r²SCAN run on Ag1 As1 Ca1 (P4/nmm) finished: shortest Ag–As bond length = 2.82 Å, shortest Ca–As bond length = 3.01 Å